Simulation summary

LDA predicts that La3NTeSe [P21/m] (remark: doubtful: it includes the strain energy of another functional's geometry) has an E_form of -1.7 eV per atom.